Within HSE06 on r2SCAN geometries, F-43m BAs containing 5.7×10²⁰ cm⁻³ of C_As defects (1.56% of As sites) (periodic charge-neutral doping, pristine r2SCAN lattice constants, SOC not included) (remark: this method missed its lab check) is found to have a computed band gap change of the undoped host at the same hole concentration in a jellium background of -0.012 eV, an optical effective mass of the undoped host with the same number of holes in a jellium background of 0.331 m₀ and a ħω_p (unscreened, undoped host with jellium background, equal hole density) of 1.54 eV. In-site-doped In₂O₃ (Ia-3) with [Ge]/([Ge] + [In]) = 1.56% (4.8×10²⁰ cm⁻³) (uncharged dopants in a regular array, each next to 6 oxygen atoms, r2SCAN lattice as before doping, point symmetry -3 at the dopant, SOC ignored) was studied in TASK on r2SCAN geometries (remark: the same calculation in HSE06 missed its lab check; another form is close in energy, and other methods may prefer it), where its computed Eg(charged) − Eg(neutral) for the undoped host with as many extra electrons in jellium equals -0.025 eV, its upward shift of the absorption onset energy (pristine host, same electron density, uniform neutralising background) equals 0.746 eV, its conductivity effective mass of the undoped host with an equal electron concentration in jellium equals 0.344 m₀ and its unscreened ωp of the jellium-compensated pristine host at equal electron concentration equals 1.38 eV. Si-doped γ-InSe (space group R3m), 6.25% Si on the In sublattice, 1.1×10²¹ cm⁻³ (bulk, neutral dopants in a periodic supercell, site with 3 Se and 1 In neighbors above the layer midplane (along z), pristine r2SCAN+rVV10 lattice constants, 3m site symmetry, SOC neglected) was studied in HSE06 on r2SCAN+rVV10 geometries (remark: this method missed its lab check; another form is close in energy, and other methods may prefer it), where its computed Eg(charged) − Eg(neutral) for the undoped host with as many extra electrons in jellium equals -0.038 eV. Within LAK on r2SCAN geometries, wurtzite CdS (P63mc) with I on 2.78% of the S sites (5.5×10²⁰ cm⁻³) (periodic array of neutral dopants, at the undoped r2SCAN+rVV10 lattice, no spin-orbit coupling) (remark: the same calculation in HSE06 missed its lab check) is found to have a computed Eg(charged) − Eg(neutral) for the undoped host with as many extra electrons in jellium of 0.000 eV, an upward shift of the absorption onset energy (pristine host, same electron density, uniform neutralising background) of 1.026 eV, a conductivity effective mass of the undoped host with an equal electron concentration in jellium of 0.382 m₀ and an unscreened ωp of the jellium-compensated pristine host at equal electron concentration of 1.41 eV. tantalum-doped 2H-MoTe₂ (P63/mmc) at a doping level of 2.6×10²⁰ atoms/cm³ (2% Mo-site substitution) (bulk layered compound, periodic impurities in the neutral charge state, lattice vectors from r2SCAN+rVV10 before doping, SOC off) was studied in TASK on r2SCAN+rVV10 geometries (remark: the same calculation in HSE06 missed its lab check), where its computed band gap change of the undoped host at the same hole concentration in a jellium background equals 0.002 eV. Within TASK on r2SCAN+rVV10 geometries, R3m γ-InSe with 2% P_Se (P concentration 3.4×10²⁰ cm⁻³) (bulk van der Waals crystal, ordered neutral dopants on the site next to 3 In in the layer's lower half along z, lattice fixed at undoped-host r2SCAN+rVV10 values, 3m site, without spin-orbit coupling) (remark: the same calculation in HSE06 missed its lab check; another form is close in energy, and other methods may prefer it) is found to have a computed band gap change of the undoped host at the same hole concentration in a jellium background of 0.011 eV, an absorption-edge blueshift for the pristine host with as many holes and a uniform compensating background of 0.478 eV, an optical effective mass of the undoped host with the same number of holes in a jellium background of 0.528 m₀ and a ħω_p (unscreened, undoped host with jellium background, equal hole density) of 0.942 eV. Within LAK on r2SCAN geometries, anatase TiO₂ (I41/amd) with W/(W+Ti) = 3.12% (9.1×10²⁰ cm⁻³) (periodic charge-neutral doping, pristine r2SCAN lattice constants, SOC not included) (remark: the same calculation in HSE06 missed its lab check) is found to have a computed Eg(charged) − Eg(neutral) for the undoped host with as many extra electrons in jellium of 0.083 eV, a conductivity effective mass of the undoped host with an equal electron concentration in jellium of 1.14 m₀ and an unscreened ωp of the jellium-compensated pristine host at equal electron concentration of 1.49 eV. Within LAK on r2SCAN geometries, F-43m BP containing 6.7×10²⁰ cm⁻³ of Se_P defects (1.56% of P sites) (periodic charge-neutral doping, pristine r2SCAN lattice constants, SOC not included) (remark: the same calculation in HSE06 missed its lab check) is found to have a computed Eg(charged) − Eg(neutral) for the undoped host with as many extra electrons in jellium of -0.005 eV, a conductivity effective mass of the undoped host with an equal electron concentration in jellium of 0.378 m₀ and an unscreened ωp of the jellium-compensated pristine host at equal electron concentration of 1.56 eV. bulk ZnO (P63mc) in which bismuth occupies 2.78% of the zinc positions (impurity density 1.2×10²¹ cm⁻³) (periodic charge-neutral doping, pristine r2SCAN lattice constants, SOC not included) was studied in TASK on r2SCAN geometries (remark: the same calculation in HSE06 missed its lab check), where its computed Eg(charged) − Eg(neutral) for the undoped host with as many extra electrons in jellium equals -0.068 eV, its upward shift of the absorption onset energy (pristine host, same electron density, uniform neutralising background) equals 1.225 eV, its conductivity effective mass of the undoped host with an equal electron concentration in jellium equals 0.458 m₀ and its unscreened ωp of the jellium-compensated pristine host at equal electron concentration equals 1.88 eV. Within TASK on r2SCAN geometries, F-43m BP containing 6.7×10²⁰ cm⁻³ of Ge_B defects (1.56% of B sites) (periodic charge-neutral doping, pristine r2SCAN lattice constants, SOC not included) (remark: the same calculation in HSE06 missed its lab check) is found to have a computed Eg(charged) − Eg(neutral) for the undoped host with as many extra electrons in jellium of -0.010 eV, a conductivity effective mass of the undoped host with an equal electron concentration in jellium of 0.352 m₀ and an unscreened ωp of the jellium-compensated pristine host at equal electron concentration of 1.62 eV. F-43m AlSb containing 5.4×10²⁰ cm⁻³ of Te_Sb defects (3.12% of Sb sites) (ordered doping with neutral centers, lattice parameters constrained to undoped r2SCAN+rVV10 values, excluding spin-orbit coupling) was studied in TASK on r2SCAN geometries (remark: the same calculation in HSE06 missed its lab check), where its computed Eg(charged) − Eg(neutral) for the undoped host with as many extra electrons in jellium equals -0.038 eV. Within LAK on r2SCAN geometries, AlAs (F-43m) with Mg on 6.25% of the Al sites (1.4×10²¹ cm⁻³) (periodic array of neutral dopants, at the undoped r2SCAN lattice, no spin-orbit coupling) (remark: the same calculation in HSE06 missed its lab check) is found to have a computed band gap change of the undoped host at the same hole concentration in a jellium background of 0.042 eV, an optical effective mass of the undoped host with the same number of holes in a jellium background of 0.598 m₀ and a ħω_p (unscreened, undoped host with jellium background, equal hole density) of 1.77 eV. Within TASK on r2SCAN geometries, the P6₃mc phase of ZnO with 1.39% of its zinc atoms replaced by lanthanum (5.9×10²⁰ cm⁻³) (periodic charge-neutral doping, pristine r2SCAN lattice constants, SOC not included) (remark: the same calculation in HSE06 missed its lab check) is found to have a computed Eg(charged) − Eg(neutral) for the undoped host with as many extra electrons in jellium of -0.029 eV, an upward shift of the absorption onset energy (pristine host, same electron density, uniform neutralising background) of 0.857 eV, a conductivity effective mass of the undoped host with an equal electron concentration in jellium of 0.397 m₀ and an unscreened ωp of the jellium-compensated pristine host at equal electron concentration of 1.43 eV. Within HSE06 on r2SCAN geometries, Si-doped Zn₂SnO₄ (P₄₁₂₂), 6.25% Si_Zn, 1.5×10²¹ cm⁻³ (uncharged dopants in a regular array, each next to 4 oxygen atoms, r2SCAN lattice as before doping, point symmetry 2 at the dopant, SOC ignored) (remark: this method missed its lab check; another form is close in energy, and other methods may prefer it) is found to have a computed Eg(charged) − Eg(neutral) for the undoped host with as many extra electrons in jellium of -0.282 eV, an upward shift of the absorption onset energy (pristine host, same electron density, uniform neutralising background) of 1.789 eV, a conductivity effective mass of the undoped host with an equal electron concentration in jellium of 0.537 m₀ and an unscreened ωp of the jellium-compensated pristine host at equal electron concentration of 2.82 eV.